DFT-HSE06 gives Ta<sub>Al</sub> in α-Al<sub>2</sub>O<sub>3</sub> (charge -1, spin 3/2, about C3 symmetry, nucleus: Al with 6 O at 1.81 to 1.98 Å, 3.55 Å from the atom with the most spin, mean of 3 alike) (remark: the isotropic part lacks core polarization) a smallest-magnitude principal value of the ²⁷Al hyperfine tensor of 7.45 MHz, a principal ²⁷Al hyperfine coupling of second-largest magnitude of 7.57 MHz and a ²⁷Al principal hyperfine constant A<sub>ii</sub> (largest in magnitude) of 9.23 MHz.